Compound	Case	Functional	Remark	Ga 1s XPS binding energy shift (initial-state approximation) referenced to the mean of all Ga sites in the defect-free film [eV]	ΔE$_B$(Ga 1s, initial state) with respect to the same site in the defect-free cell [eV]
glassy InGaZnO$_4$	Ga atom (with a share of the trapped electrons; neighbours O at 1.96, 2.05 and 2.11 Å; nearest metal Zn at 2.54 Å; 3.35 Å from the defect) at an O vacancy (charge 0; the missing O was bonded to 2 Ga and 1 Zn; nearest metals Ga at 1.1 Å, Zn at 2.1 Å, Ga at 2.8 Å, Ga at 3.0 Å and Ga at 3.2 Å)	DFT-r2SCAN	not checked against measurements; a learned potential made the glass; with the core hole its sign may differ	0.19	0.26